HSE06 run on tetragonal MgAs2 (space group I4_122), Sc at the Mg position (ScMg), 1 in 8 finished: calculated widest gap near the Fermi level = 1.171 eV, calculated gap between filled and empty levels = 0.000 eV